Computed values

## reaction 1/2 [RhCl(PF3)2]2(g) + 1/4 [AlH(CH3)2]2(g) → Rh(s) + 1/2 Al(CH3)Cl2(g) + 2 PF3(g) + 1/2 CH4(g)
ωB97M-V with measured sublimation enthalpies results
remark: this method missed its lab check
reaction enthalpy ΔH at T = 298 K: -0.70 eV

## amorphous InGaZnO4 quenched at 3 K/ps, Ga atom (bonded to 5 O; 3.72 Å from the defect) at interstitial H (charge -1; as H on metal; nearest metals Zn at 1.8 Å, In at 1.9 Å, Zn at 2.5 Å, In at 3.4 Å and Zn at 3.5 Å)
HSE06 on r2SCAN geometries results
remark: such values missed their lab check; a learned potential made the glass; usually not the lowest form at this charge; includes a lasting rearrangement of the glass
quadrupole interaction constant C_Q of the ⁷¹Ga nucleus: 25.8 MHz

## Cu [Fm-3m], Al-Ru pair (Al on Cu's site and Ru on Cu's site), 108-site supercell, 3.55 Å apart, on lattice sites 3.57 Å apart, sharing 4 host neighbours
r²SCAN results
minimum Ru-Cu distance: 2.56 angstrom
displacement of Ru from the ideal lattice site: 0.01 angstrom

## C [Fd-3m], interstitial Fe, charge -1, 1 unpaired electron, no free-carrier scattering, 1e20 defects/cm³
r2SCAN + T-matrix and Boltzmann transport results
remark: this method missed its lab check on dopants that give free carriers; leaves out scattering by the defect's spin or reorientation; rough, as its spin state depends on the k-points
mode-averaged phonon-defect scattering rate at ν = 4 THz: 750 ns⁻¹
mode-averaged phonon-defect scattering rate at ν = 6 THz: 52 ns⁻¹
mode-averaged phonon-defect scattering rate at ν = 8 THz: 140 ns⁻¹
mode-averaged phonon-defect scattering rate at ν = 12 THz: 350 ns⁻¹
mode-averaged phonon-defect scattering rate at ν = 16 THz: 250 ns⁻¹
mode-averaged phonon-defect scattering rate at ν = 24 THz: 210 ns⁻¹